Calculated properties

4H-SiC, complex of a chlorine atom occupying a carbon lattice site and antisite silicon on the carbon sublattice, 4H polytype, charge +1, on the C site with 4 Si at 1.88 to 1.90 Å and the C site with 4 Si at 1.89 Å
functional: DFT-r2SCAN
remark: such values missed their lab check
mean initial-state C 1s binding energy shift of 2 atoms at 3.5 Å from the defect centre, relative to the pristine crystal: 0.80 eV
C 1s XPS binding energy shift from the pristine host (initial-state approximation, one atom 3.9 Å away from the defect center): 0.33 eV
C 1s BE(defective) − BE(pristine), initial state only, 2-atom mean for the lower-valued of 2 kinds of site at 4.1 Å from the defect centre: 0.28 eV
mean C 1s BE shift vs. defect-free bulk in the initial-state approximation (2 atoms 4.1 Å from the defect centre, higher-valued of 2 groups at this distance): 0.78 eV
mean initial-state C 1s binding energy shift of 2 atoms at 4.5 Å from the defect centre, relative to the pristine crystal: 0.69 eV

C in Fd-3m, complex of a substitutional beryllium dopant and a substitutional germanium dopant, charge 0
functional: DFT-r2SCAN
remark: such values missed their lab check; one k-point can split like atoms by about 0.3 eV
mean initial-state C 1s binding energy shift of 3 atoms at 1.7 Å from the defect centre, relative to the pristine crystal: -1.04 eV
mean initial-state C 1s binding energy shift of 3 atoms at 2.5 Å from the defect centre, relative to the pristine crystal: -1.12 eV
mean initial-state C 1s binding energy shift of 3 atoms at 2.7 Å from the defect centre, relative to the pristine crystal: 0.64 eV
mean initial-state C 1s binding energy shift of 2 atoms at 2.9 Å from the defect centre, relative to the pristine crystal: -0.13 eV
mean initial-state C 1s binding energy shift of 3 atoms at 3.2 Å from the defect centre, relative to the pristine crystal: 0.44 eV